Computed values

The reaction O-H* + WF6 → O-WF5* + HF (first ligand exchange) on dried amorphous SiO2, with strained, exposed Si and 1.4 free OH per nm² (1.45 nm² supercell) was studied in r2SCAN+rVV10 (remark: one patch of a glass that a learned potential made), where its highest occupied level of the slab relative to the vacuum level before the reaction equals -8.01 eV, its slab LUMO energy relative to vacuum before the reaction step equals -2.22 eV and its change in outward dipole moment per cell from the initial surface to the transition state equals -0.04 e Å. Within PBEsol on HSE06 geometries, a defect pair of an Y-on-Zr substitution and an Al-on-Zr substitution in HZO (HfZrO4) (Pc) (polar orthorhombic phase, Hf and Zr in alternate (001) planes, charge -1, spin 1/2, about C1 symmetry, nucleus: Zr with 7 O at 2.06 to 2.25 Å, 3.6 Å from the atom with the most spin) (remark: this charge is never the stable one) is found to have a ⁹¹Zr quadrupole coupling constant C_Q of -16.1 MHz and an integrated spin magnetization in the atom's Voronoi volume of 0.000 electrons. A defect pair of a Sr-on-Hf substitution and a Si-on-Hf substitution in ferroelectric orthorhombic hafnia (C1 geometry, q = -2) was studied in DFT-r2SCAN, where its mean separation of the defect's silicon atom from 4 neighbouring oxygen atoms equals 1.678 Å and its net μ_spin equals 0 μ_B. Within DFT-r2SCAN, an In atom (bonded to 5 O; 3.02 Å from the defect) at interstitial H (charge +1; as a hydroxyl; nearest metals Zn at 2.4 Å, In at 2.6 Å, In at 2.7 Å, Zn at 2.9 Å and Zn at 3.0 Å) in amorphous In-Ga-Zn-O (In:Ga:Zn = 1:1:2) (remark: such values missed their lab check, which had only other elements; a learned potential made the glass) is found to have an indium-115 quadrupolar coupling C_Q of 216 MHz and an asymmetry parameter η of the electric field gradient tensor of 0.09. an O vacancy with added N near the interface of Al2O3 on Ge(001) (0.4 Å into the amorphous Al2O3 from interface 1, the upper (001) face of Ge against Al2O3) was studied in DFT-r2SCAN (remark: one site in one model; shallow levels aren't counted), where its stable defect charge at E_F − E_V = 0, with E_V that of Ge equals 0.00 e and its stable charge q with the Fermi energy at the bottom of the Ge conduction band equals -1 e. A Cr-on-Ga substitution in gallium(III) phosphide (GaP) (charge 0, spin 3/2, about C3v symmetry, nucleus: Ga with 4 P at 2.36 to 2.38 Å, 3.83 Å from the atom with the most spin, mean of 6 alike) was studied in PBEsol on HSE06 geometries, where its integrated spin magnetization in the atom's Voronoi volume equals 0.009 electrons. aqueous Si–N bond cleavage in Si(NHSiH3)(NH2)2-NH2 (Si3N4 cluster model) by H2O with the assistance of NH3 (plus 3 explicit H2O, etchant conc. 1 M, proceeding associatively) was studied in LC-ωPBE-D3(BJ)/SMD//B3LYP-D4 (remark: this method missed its lab check), where its relative Gibbs energy of the pre-reactive complex (25 °C, separated reactants as zero) equals 11.6 kJ mol⁻¹, its Gibbs free energy difference ΔG at 25 °C of transition state 1 (Si-O formation accompanied by H transfer) with respect to the sum of the isolated reactants equals 64.5 kJ mol⁻¹, its free-energy difference at 25 °C (first intermediate, an adduct, minus separated reactants) equals 65.1 kJ mol⁻¹, its G(TS2) − G(separated reactants) for H transfer at 25 °C equals 62.5 kJ mol⁻¹, its second-intermediate free energy referenced to the free reactants (adduct, 25 °C) equals 6.5 kJ mol⁻¹ and its Gibbs free energy of the third intermediate (adduct) relative to the separated reactants at 25 °C equals 1.3 kJ mol⁻¹. The etch step HBr(g) → Br (on 1 Al) + H (on 1 O), with the surface's O-Al and O-Al formed (HBr splitting its H-Br bond, starting over Al and O) on clean (0001)-oriented α-Al2O3 slab (1.37 nm² surface cell) was studied in rev-vdW-DF2//r2SCAN+rVV10 (remark: not checked against measurements), where its reaction energy from the separated reactants to the product equals -1.90 eV and its reaction energy of the same dissociation from separated reactants to the lowest-energy product found (bonding may differ from the equation) equals -2.06 eV. Within r2SCAN+rVV10, the TiN/o-ZrO2/TiN stack in short circuit ((001)-oriented Pca2_1 film, Ti-terminated (111) electrodes) (8 cation planes thick, rock-salt TiN strained to fit the film, abrupt single-domain model, polarization counted from cubic fluorite, with 1/2 O added and 1/2 H added for each outermost cation at its top interface, at the bottom electrode) (remark: this method missed its lab check; a band edge is near the Fermi level in r2SCAN+rVV10, so carriers may spill into the film; includes any change in the interface's bonding) is found to have an effective screening length λ_eff of 0.060 Å. An O atom (bonded to 3 Ga; 3.83 Å from the defect) at an O vacancy (charge +2; the missing O was bonded to 3 Ga; nearest metals Ga at 2.0 Å, Ga at 2.1 Å, Ga at 2.7 Å, Ga at 2.7 Å and Zn at 3.2 Å) in amorphous Ga-Zn oxide (Ga:Zn = 5:1) was studied in HSE06 on r2SCAN geometries (remark: such values missed their lab check; a learned potential made the glass), where its ¹⁷O NMR quadrupolar coupling parameter C_Q equals 4.77 MHz. Within RPBE on r2SCAN+rVV10 geometries, a shorted capacitor of polar (Pca21) ZrO2 (001) between Ag(111) electrodes (8 cation planes thick, fcc Ag strained to fit the film, abrupt single-domain model, polarization counted from cubic fluorite) (remark: not checked against measurements; the electrode is strained by up to 5.3%) is found to have an out-of-plane internal field E_int in the film (positive if parallel to the polarization) of -0.2 MV/cm. polar orthorhombic (Pca21) HfO2 with Nd on 6.25% of the cation sites and compensating vacancies on 1.56% of the O sites (clamped to the polar phase's (001) plane at -2% biaxial strain, in its own lowest orientation, one quasi-random Hf30Nd2O63 cell) was studied in DFT (LDA) (remark: not checked against measurements; 4f levels left out), where its theoretical band gap E_g (counting any defect levels) equals 3.43 eV. An H on metal at an O vacancy holding two H (charge 0) in amorphous In-Ga-Zn-O (In:Ga:Zn = 4:1:1) was studied in HSE06 on r2SCAN geometries (remark: such values missed their lab check, which had only other elements; a learned potential made the glass; some sites include a lasting rearrangement of the glass), where its average absolute value of C_Q(²H) across 14 sites equals 0.053 MHz, its unsigned quadrupolar coupling C_Q of the ²H nucleus, lowest value among 14 sites equals 0.017 MHz, its largest absolute ²H quadrupole coupling constant C_Q among 14 sites equals 0.079 MHz, its standard deviation (1σ) of the magnitude of the ²H quadrupolar coupling constant C_Q over 14 sites equals 0.019 MHz, its size of the quadrupole coupling C_Q of ²H, mean over the 7 sites where it's bonded to 2 In equals 0.061 MHz and its size of the quadrupole coupling C_Q of ²H, mean over the 3 sites where it's bonded to 3 In equals 0.029 MHz. V_In + 2 H near the a-HfO2/a-In2O3 interface (3.0 Å into the a-In2O3 from interface 1) was studied in HISS (remark: one site in one model; includes a wider rearrangement of the stack; not checked against measurements), where its ΔE_pass relative to H2 molecules, E_F at mid-gap of a-In2O3 (negative = exothermic) equals -4.79 eV. F2 adsorbed on the clean AlN(10-10) surface (coverage 1.08 per nm², reacted: split into 2 × F (on Al), 1 F-F bond opened) was studied in r2SCAN+rVV10 (remark: not checked against measurements), where its reactive adsorption energy relative to the gas-phase molecule (negative = exothermic) equals -7.12 eV. Within rev-vdW-DF2, AlH3(N(CH3)3) adsorbed on Al/Ni-terminated NiAl(110) precovered with 0.6 iPr-amd per nm² (1.64 nm² cell, iPr-amd: N,N'-diisopropylacetamidinate) is found to have a shortest Al-Ni distance (adsorbate Al, surface Ni) of 2.42 Å, a shortest bond from adsorbate Al to surface Al of 2.86 Å, a shortest H-Ni distance (adsorbate H, surface Ni) of 1.56 Å, an Al–N bond length in the adsorbate of 2.10 Å, a maximum C-N bond length within the adsorbate of 1.49 Å and a maximum Al-H bond length within the adsorbate of 1.85 Å. gaseous Co(C8H15N2O)2 (C8H15N2O has SMILES CC([O-])=C(C)N=NC(C)(C)C) (from the crystal with space group P21212, 6 formula units per primitive cell) was studied in r2SCAN on an unrelaxed geometry taken from a crystal, where its relative energy of the S = 1/2 state with respect to the S = 3/2 state equals 64 kJ mol⁻¹ and its relative energy of the S = 5/2 state with respect to the S = 3/2 state equals 210 kJ mol⁻¹. N diffusion along the (10-12)[1-210] symmetric tilt grain boundary in hcp Ru was studied in RPBE (remark: the same calculation in r2SCAN missed its lab check), where its energy barrier for interstitial nitrogen migration parallel to [1-210] equals 0.68 eV and its energy barrier for interstitial nitrogen migration parallel to [10-1-1] equals 1.76 eV. the formation of Al(N(CH3)2)2Cl* and NiCl* from Al(N(CH3)2)2* and NiCl2* on the Al termination of Ni2Al3(10-11) was studied in optB88-vdW//rev-vdW-DF2 (remark: this method puts whole depositions too far uphill), where its reaction energy relative to isolated adsorbed species, without coadsorbate interactions equals -0.69 eV. The reaction NH2* → NH* + H* (decomposition of an adsorbed fragment; the group's H moves to a surface C atom that is two bonds from its site) at two neighbouring top atoms (C-NH2 and bare C) on otherwise H-covered diamond(111) surface (0.88 nm² supercell) was studied in transition-state theory on r2SCAN+rVV10 (remark: this method missed its lab check on barriers), where its common logarithm of the barrier-crossing rate coefficient in s⁻¹ at 700 °C equals 6.5, its common logarithm of the barrier-crossing rate coefficient in s⁻¹ at 900 °C equals 7.6 and its common logarithm of the barrier-crossing rate coefficient in s⁻¹ at 1100 °C equals 8.4. The etch step (*Ge)GeH3 + *Ge-H → *Ge + *Ge + GeH4(g) (GeH4 leaving, with a neighbour's H; once the site has reacted with 2 H2) on germanium (100) surface in the 2×1 reconstruction with one hydrogen atom at each end of every dimer (1.28 nm² surface cell) was studied in HSE06-D3(BJ)//r2SCAN+rVV10 (remark: its k-points omit Γ, so the gap may be too wide; may include the relief of strain in an etched pit), where its theoretical electronic gap of the thin product slab (surface states included, no gas-phase products present) equals 0.73 eV, its highest occupied energy level of the slab relative to vacuum after the reaction step and removal of any gaseous product equals -5.23 eV and its vacuum-referenced energy of the slab's lowest unoccupied state after reaction and desorption of any volatile product equals -4.50 eV. Migration of the H interstitial in tantalum metal (Ta) (P4_2/mnm) (highest-lying saddle-point configuration for hydrogen migration in the [001] direction, 3-fold coordinated by tantalum) was studied in DFT-r2SCAN, where its H Bader charge equals -0.68 e and its Bader atomic volume of hydrogen equals 4.6 Å3. the aqueous conversion of [Hg(C3H2O4)2(H2O)]²⁻ (distorted seesaw, singlet, ligand bound by 3 carboxyl O) to [Hg(C3H2O4)2]²⁻ (tetrahedral, singlet, ligand bound by 4 carboxyl O) (balanced by liquid water; ligand, in any protonation state: malonate) was studied in PBE0-D3(BJ)/SMD//B3LYP-D4 with no outer waters (remark: not checked against measurements), where its standard-state Gibbs free energy change (25 °C) equals 2.7 kJ mol⁻¹. A Zn atom (bonded to 4 O; 3.53 Å from the defect) at interstitial H (charge -1; as H on metal; nearest metals Zn at 1.6 Å, Zn at 1.7 Å, Zn at 2.4 Å, Zn at 2.4 Å and Zn at 3.0 Å) in amorphous Ga-Zn-O with Ga:Zn = 1:5 was studied in DFT-r2SCAN (remark: not checked against measurements; a learned potential made the glass; usually not the lowest form at this charge; without the cell's charged background, about 0.2 eV higher per unit of positive charge; with the core hole its sign may differ), where its initial-state Zn 1s core-level binding energy shift relative to the Zn average in the defect-free film equals -0.16 eV and its change in the atom's initial-state Zn 1s binding energy on introducing the defect equals 0.03 eV.